First-principles data

When a substrate-free HfO2 film with a thickness of 3 cation layers, cut parallel to the (111) plane of the polar Pca21 crystal (c-axis polarization, per 45 Å² cell: 1 extra F⁻ on the positive side, 1 F in place of O on the negative side) is calculated with r2SCAN+rVV10 (remark: not checked against measurements), the mean M–(μ_4-O) bond distance on the face with positive bound charge is 2.17 Å and the average Bader charge of 4-fold coordinated O on the positive polar surface is -1.34 e.